First-principles data

| compound | symmetry | case | functional | remark | result |
|---|---|---|---|---|---|
| Al₄CoNi | P2/m, #10 | - | PET-OMat-S (machine-learned potential) | - | maximum zone-centre phonon frequency ω_max of the modelled cell 442.7 1/cm |
| Hg₃SSe₂ | Cmc2₁, #36 | - | PET-OMat-S+D3(BJ) (machine-learned potential) | - | softest optical mode frequency at q = 0 (negative if unstable) 18.46 1/cm |
| MgIn₈ | I4/mmm, #139 | - | PET-OMat-S (machine-learned potential) | - | C44 11.68 GPa; Poisson's ratio ν_H in the Hill approximation 0.379; polycrystalline longitudinal sound velocity 2.750 km s⁻¹; polycrystalline transverse sound velocity 1.214 km s⁻¹; Θ_D (elastic) 136.7 K |
| Ca₂MgNSb | P4/mmm, #123 | - | optPBE-vdW | - | formation energy -1.05 eV per atom |
| Y8Si5C | I-4 | - | r2SCAN+D3(BJ) | - | calculated bandgap 0.00 eV |
| YCuIn | P6₃/mmc, #194 | - | DFT (r2SCAN) | - | basal-plane resistivity scaling figure of merit (ρ_0λ) 20.02 10⁻¹⁶ Ω m²; ρλ along the c-axis 7.579 10⁻¹⁶ Ω m²; Poisson's ratio ν_H in the Hill approximation 0.260; polycrystalline longitudinal sound velocity 4.444 km s⁻¹; polycrystalline transverse sound velocity 2.532 km s⁻¹; Θ_D (elastic) 301.1 K |
| Hf₂AlSi₂ | Immm, #71 | +1.6% biaxial strain in the (010) plane, other dimensions held | DFT-PBEsol | without LO-TO splitting | highest Γ-point phonon frequency 436 1/cm |
| Al2ZrN2 | R-3m | - | HSE06+D3(BJ) | - | V/N 11.1 Å3/atom |
| VNi5 | C2/m | - | DFT-PBEsol | without LO-TO splitting | highest Γ-point phonon frequency 285 1/cm |
| CdZn₂SeTe₂ | P3m1, #156 | - | PET-MAD-S 1.6 (machine-learned potential) | - | formation energy -0.63 eV per atom |
| Cd2MgZn3S2Se4 | P1 | - | WC | - | electron effective mass m* 0.12 m_0 |
| SrPdIrGe₂ | I4̄m2, #119 | - | vdW-DF-cx | doubtful: it includes the strain energy of another functional's geometry | formation energy -0.64 eV per atom |
| TaMo₃ | Immm, #71 | +3% shear strain between [010] and [001] | hybrid DFT (HSE06) | without LO-TO splitting | highest Γ-point phonon frequency 273 1/cm |
| Ga₂AlBP₄ | Amm2, #38 | - | hybrid DFT (HSE06) | - | calculated bandgap 1.65 eV |
| RhIr2Mg3 | P4/mmm | - | MACE-MPA-0 (machine-learned potential) | - | polycrystalline shear modulus in the Voigt-Reuss-Hill approximation 62.61 GPa; VRH-averaged elastic modulus E 161.9 GPa; C11 186.5 GPa; C12 102.5 GPa; C13 102.4 GPa; C33 183.9 GPa |
| ordered Zr₀.₅Ti₀.₅S₂ | Imma, #74 | - | hybrid DFT (HSE06) | - | calculated bandgap 0.55 eV |
| Mg₃Cu₂In | P4/mmm, #123 | on the lattice of Mg3Au2In | MACE-MPA-0 (machine-learned potential) | - | softest optical mode frequency at q = 0 (negative if unstable) 55.13 1/cm |
| RbCdP | P4/nmm, #129 | - | hybrid DFT (HSE06) | - | calculated direct band gap 1.145 eV |
| LaHS2 | P21/m | -3% uniaxial strain along [100], other dimensions held | hybrid DFT (HSE06) | without LO-TO splitting | highest Γ-point phonon frequency 2710 1/cm |
| Mg₆TiO₈ | Fm3̄m, #225 | +0.75% uniaxial strain along [001] | DFT (LDA) | - | V/N 9.7 Å3/atom |
| Sc₂SrSnO₆ | R3, #146 | - | DFT-PBEsol | without LO-TO splitting | highest Γ-point phonon frequency 668 1/cm |
| C15 NbCo₂ | Fd3̄m, #227 | +3% biaxial strain in the (001) plane | LDA (VWN) | - | density of electronic states g(E) within roughly 0.2 eV on either side of the Fermi level 1.673 states/eV per atom |
| Rh3Ru | Pm-3m | on the lattice of Rh3Co | HISS | - | density of electronic states g(E) within roughly 0.2 eV on either side of the Fermi level 0.792 states/eV per atom; ⟨v_F⟩ 6.650 10⁵ m/s |
| CoZn | Pm3̄m, #221 | - | AM05 | - | formation energy -0.03 eV per atom |